First-principles data

Q: What does r²SCAN+U give for monoclinic Mn2CuO3 (No. 8)?
A: The formation energy is -1.63 eV per atom.

Q: What does r²SCAN+rVV10 give for triclinic MoBiSbSe5 (No. 1)?
A: The volume is 26.5 Å³ per atom.

Task: estimate the r²SCAN+U result for triclinic VGaFe2O6 (No. 1).
Answer: density 4.95 g/cm³ and energy above competing phases 32 meV/atom

Q: What does r2SCAN meta-GGA give for monoclinic W2TaN5 (No. 14)?
A: The formation energy is -0.74 eV per atom.

Task: estimate the r2SCAN meta-GGA result for tetragonal Be3As4Se (No. 115).
Answer: bulk modulus 78 GPa

Experimentally, Nb3Al (A15, Pm-3n) has a density of 7.3 g/cm³.
Q: What does r2SCAN meta-GGA give for Nb3Al (P42/n)?
A: The density is 7.10 g/cm³, the energy above competing phases is 172 meV/atom, the cohesive energy is 5.81 eV/atom and the states at Fermi level is 0.85 per eV per atom.

Task: estimate the HSE06 hybrid DFT result for hexagonal CaSr2H6 (No. 189).
Answer: theoretical least direct gap 4.78 eV

Q: What does r²SCAN+rVV10 give for monoclinic Sn3O5 (No. 10)?
A: The density is 6.59 g/cm³, the energy above competing phases is 42 meV/atom and the cohesive energy is 4.87 eV/atom.

Task: estimate the r²SCAN0 result for sellaite (magnesium fluoride).
Answer: magnetic moment 0.00 μB per atom

Task: estimate the r²SCAN+rVV10 result for monoclinic TaNF2 (No. 4).
Answer: volume 12.3 Å³ per atom

Q: What does r2SCAN meta-GGA give for hexagonal Ti5Cd3N4 (No. 194)?
A: The formation energy is -1.35 eV per atom.

Q: What does r2SCAN meta-GGA give for rhombohedral La7B (No. 166)?
A: The density is 5.67 g/cm³, the cohesive energy is 4.18 eV/atom and the states at Fermi level is 1.013 per eV per atom.